Calculated properties

compound & case & method & remark & substitution energy [eV] \\
\hline
stannite Cu$_{2}$CdSnTe$_{4}$ & Ta$_{\mathrm{Cu}}$, 1 in 8 & r2SCAN+D3(BJ)+SOC & doubtful & 2.2 \\